Calculated properties

| Crystal | Space group | Method | Result |
|---|---|---|---|
| V$_{2}$Au$_{3}$ | P4/nmm | r²SCAN | minimum vanadium–gold bond distance d$_{min}$ 2.72 Å |
| Ga$_{2}$SbOCl$_{7}$ | P2$_{1}$/m | r2SCAN+rVV10 | minimum gallium–oxygen bond distance d$_{min}$ 1.88 Å; minimum antimony–oxygen bond distance d$_{min}$ 2.04 Å; minimum gallium–chlorine bond distance d$_{min}$ 2.14 Å; minimum antimony–chlorine bond distance d$_{min}$ 2.33 Å |
| Be$_{2}$MnI$_{8}$ | C2/m | r2SCAN+U+rVV10 | minimum beryllium–iodine bond distance d$_{min}$ 2.37 Å; minimum manganese–iodine bond distance d$_{min}$ 2.77 Å |
| CaLaGa$_{2}$ | P4/mmm | r²SCAN | minimum calcium–gallium bond distance d$_{min}$ 3.15 Å; minimum lanthanum–gallium bond distance d$_{min}$ 3.28 Å |
| Cd$_{2}$(BO$_{3}$)(OH)·H$_{2}$O | P1 | r²SCAN | minimum hydrogen–oxygen bond distance d$_{min}$ 0.97 Å; minimum boron–oxygen bond distance d$_{min}$ 1.36 Å; minimum cadmium–oxygen bond distance d$_{min}$ 2.18 Å |
| KAc$_{2}$PaSe$_{6}$ | R3 | r2SCAN+rVV10 | minimum protactinium–selenium bond distance d$_{min}$ 2.78 Å; minimum actinium–selenium bond distance d$_{min}$ 3.04 Å; minimum potassium–selenium bond distance d$_{min}$ 3.13 Å |
| ZnCm2Po2O6(SO4)2 | P-1 | r²SCAN | minimum sulfur–oxygen bond distance d$_{min}$ 1.48 Å; minimum polonium–oxygen bond distance d$_{min}$ 2.00 Å; minimum zinc–oxygen bond distance d$_{min}$ 2.01 Å; shortest Cm–O bond length 2.29 Å |
| YTh$_{3}$O$_{8}$ | C2/m | r²SCAN | minimum yttrium–oxygen bond distance d$_{min}$ 2.32 Å; minimum thorium–oxygen bond distance d$_{min}$ 2.40 Å |
| MnGeO$_{4}$ | I4$_{1}$md | r2SCAN+U | minimum germanium–oxygen bond distance d$_{min}$ 1.87 Å; minimum manganese–oxygen bond distance d$_{min}$ 1.89 Å |
| La$_{2}$ScNiIr$_{2}$Sn$_{3}$ | Amm2 | r²SCAN | minimum nickel–tin bond distance d$_{min}$ 2.67 Å; minimum iridium–tin bond distance d$_{min}$ 2.73 Å; minimum scandium–iridium bond distance d$_{min}$ 2.81 Å; minimum lanthanum–nickel bond distance d$_{min}$ 3.12 Å |
| Ra$_{2}$PaF$_{11}$ | Ibam | r²SCAN | distance between nearest fluorine atoms 1.68 Å; minimum protactinium–fluorine bond distance d$_{min}$ 2.19 Å; minimum radium–fluorine bond distance d$_{min}$ 2.64 Å |
| PdCl$_{5}$ | P$\bar{1}$ | r2SCAN+rVV10 | distance between nearest chlorine atoms 2.28 Å; minimum palladium–chlorine bond distance d$_{min}$ 2.33 Å |